DFT results

PtS2, 2D sheet by GFN1-xTB (tight binding) → mean in-plane Young's modulus of the sheet 50.74 N/m
ZrSnS4, 2D sheet by DFT (PBE) → mean in-plane Young's modulus of the sheet 57.14 N/m
SbVC2, sheet by rev-vdW-DF2 → mean in-plane Young's modulus of the sheet 129.6 N/m
ZrSeTe, sheet by PET-OMAD-S (machine-learned potential) → mean in-plane Young's modulus of the sheet 33.50 N/m
SnO, 2D sheet by PET-OMAD-S (machine-learned potential) → mean in-plane Young's modulus of the sheet 22.19 N/m
CdCl2, 2D sheet by DFT (PBEsol) → mean in-plane Young's modulus of the sheet 27.17 N/m
WSSe, 2D sheet by PET-OMat-S+D3(BJ) (machine-learned potential) → mean in-plane Young's modulus of the sheet 89.68 N/m
LiAlCl4, 2D sheet by PET-OMAD-S (machine-learned potential) → mean in-plane Young's modulus of the sheet 30.32 N/m
GaSe, sheet by DFT (PBE) → mean in-plane Young's modulus of the sheet 66.24 N/m
ZrS2, sheet by DFT-LDA → mean in-plane Young's modulus of the sheet 78.51 N/m
TaSSe, 2D sheet by MACE-MPA-0 (machine-learned potential) → mean in-plane Young's modulus of the sheet 71.84 N/m
SnS2, 2D sheet by PET-OMat-S (machine-learned potential) → mean in-plane Young's modulus of the sheet 64.31 N/m
TaO2, 2D sheet by MACE-MPA-0 (machine-learned potential) → mean in-plane Young's modulus of the sheet 204.7 N/m
HfSSe, 2D sheet by MACE-MPA-0 (machine-learned potential) → mean in-plane Young's modulus of the sheet 68.39 N/m
HfNCl, 2D sheet by DFT (PBE) → mean in-plane Young's modulus of the sheet 124.3 N/m
Mo2S3Se, 2D sheet by DFT (PBE) → mean in-plane Young's modulus of the sheet 118.7 N/m
FeI2, 2D sheet by MACE-MPA-0 (machine-learned potential) → mean in-plane Young's modulus of the sheet 23.22 N/m
CoBr2, sheet by DFT-LDA (remark: doubtful) → mean in-plane Young's modulus of the sheet 44.97 N/m
WS2, 2D sheet by SCAN → mean in-plane Young's modulus of the sheet 152.4 N/m
CdF2, 2D sheet by PET-OMAD-S (machine-learned potential) → mean in-plane Young's modulus of the sheet 39.13 N/m
Bi2Te3, 2D sheet by DFT-LDA → mean in-plane Young's modulus of the sheet 57.43 N/m
InGaTe2, sheet by r2SCAN meta-GGA → mean in-plane Young's modulus of the sheet 52.47 N/m
WSe2, 2D sheet by Stillinger-Weber (force field) → mean in-plane Young's modulus of the sheet 125.8 N/m
Cd2SSe, sheet by DFT (PBE) → mean in-plane Young's modulus of the sheet 56.49 N/m